Computed values

- monoclinic SnPbSi4C5Ge [#8]: PBEsol (remark: doubtful: the cell and its end members may not have kept one structure) ΔE_mix vs. Cm Sn2Si4C5Ge and Cm Pb2Si4C5Ge 41.88 meV atom⁻¹